Task: estimate the SG4 result for the (100) facet of tetragonal Ni6SiS2 (I4mm) (6.9 Å thin film) (remark: doubtful: it includes the strain energy of another functional's geometry).
Answer: surface energy per unit area 1.42 J/m²

Q: What does PET-OMAD-S (machine-learned potential) give for the (11-20) facet of rhombohedral Sn2Si7C (R3m) (5.8 Å thin film)?
A: The surface energy per unit area is 1.12 J/m².

Q: What does SevenNet-l3i5 (machine-learned potential) give for the (001) surface of Sr2TaN3 (C2/c) (6.2 Å film)?
A: The surface energy per unit area is 0.81 J/m².

Q: What does SevenNet-0 (machine-learned potential) give for the (100) surface of U2TlSe6 (Immm) (7.8 Å film)?
A: The surface energy per unit area is 0.59 J/m².

Q: What does HSE06 give for the (0001) facet of hexagonal Fe3As (P6_3/mmc) (4.2 Å thin film) (remark: doubtful: it includes the strain energy of another functional's geometry)?
A: The surface energy per unit area is 1.16 J/m².

Q: What does HSE06 give for the (10-11) surface of W7Co6 (R-3m) (12.2 Å film) (remark: doubtful: it includes the strain energy of another functional's geometry)?
A: The surface energy per unit area is 3.67 J/m².

Q: What does r²SCAN+D3(BJ)-ATM+SOC give for the (110) surface of La3NPBi (P21/m) (7.7 Å film) (remark: doubtful: it includes the strain energy of another functional's geometry)?
A: The surface energy per unit area is 0.87 J/m².

Task: estimate the PBEsol result for the (100) facet of tetragonal LaRu2Ge2 (I4/mmm) (4.3 Å thin film).
Answer: surface energy per unit area 1.81 J/m²

Q: What does PET-OMat-S (machine-learned potential) give for the (001) facet of triclinic KHSe3 (P-1) (18.9 Å thin film)?
A: The surface energy per unit area is 0.11 J/m².

Q: What does HISS give for the (100) facet of orthorhombic ordered Cd0.5Zn0.5O (Pna2_1) (5.9 Å thin film) (remark: doubtful: it includes the strain energy of another functional's geometry)?
A: The surface energy per unit area is 0.84 J/m².

Q: What does PBEsol give for the (110) facet of cubic Sr2PdAg (Fm-3m) (7.9 Å thin film)?
A: The surface energy per unit area is 0.61 J/m².

Task: estimate the PET-OMat-S (machine-learned potential) result for the (10-10) facet of hexagonal YSc2Al6 (P6/mmm) (20.1 Å thin film).
Answer: surface energy per unit area 1.14 J/m²